BaPtHg (space group P6<sub>3</sub>/mmc)
functional: r2SCAN+rVV10
formation energy: -0.69 eV/atom

VMnH<sub>6</sub> (space group F-43m)
functional: DFT (PBE)
formation energy: 0.09 eV/atom